DFT results

We ran HSE12s on BaCrS2 (P4/nmm) (+3% biaxial strain in the (001) plane) and found that its largest spin moment on one atom is 3.620 μB.